With HSE06 on r2SCAN geometries, we obtain for a Zn atom (bonded to 4 O; 3.74 Å from the defect) at an O vacancy (charge 0; the missing O was bonded to 1 Ga and 3 Zn; nearest metals Zn at 1.5 Å, Zn at 1.6 Å, Zn at 1.6 Å, Ga at 2.6 Å and Zn at 3.2 Å) in Ga-Zn-O in the amorphous phase (Ga:Zn at. ratio 1:5) (remark: such values missed their lab check; a learned potential made the glass) an electric quadrupole interaction constant C_Q(⁶⁷Zn) of -31.2 MHz.